DFT results

sulvanite-type Cu$_3$NbSe$_4$
functional: an optimally tuned hybrid (PBE-based, with a spin-orbit correction)
min. direct gap minus E$_g$ (optimally tuned hybrid DFT): 0.55 eV

chalcopyrite CuGaTe$_2$
functional: an optimally tuned hybrid (PBE-based, with a spin-orbit correction)
min. direct gap minus E$_g$ (optimally tuned hybrid DFT): 0.00 eV

lithium calcium oxide (Li$_2$Ca$_4$O$_5$) (P$\bar{3}$m1)
functional: an optimally tuned hybrid (PBE-based)
min. direct gap minus E$_g$ (optimally tuned hybrid DFT): 0.43 eV
tuned short-range Hartree–Fock exchange fraction: 31.6 %
position variance ⟨r²⟩ − ⟨r⟩² of the tuning Wannier function: 1.15 Å²

calcium platinum fluoride (CaPtF$_6$) (R$\bar{3}$), permittivity: HSE06
functional: an optimally tuned hybrid (PBE-based, from HSE06's permittivity, with a spin-orbit correction)
min. direct gap minus E$_g$ (optimally tuned hybrid DFT): 0.06 eV

chalcopyrite LiInTe2 (I-42d)
functional: an optimally tuned hybrid (PBE-based, with a spin-orbit correction)
min. direct gap minus E$_g$ (optimally tuned hybrid DFT): 0.00 eV

NaGe$_2$N$_3$ (Cmc2$_1$)
functional: an optimally tuned hybrid (PBE-based, with a spin-orbit correction)
min. direct gap minus E$_g$ (optimally tuned hybrid DFT): 0.13 eV

PON (I212121)
functional: an optimally tuned hybrid (PBE-based)
min. direct gap minus E$_g$ (optimally tuned hybrid DFT): 0.53 eV
tuned short-range Hartree–Fock exchange fraction: 32.0 %
position variance ⟨r²⟩ − ⟨r⟩² of the tuning Wannier function: 1.69 Å²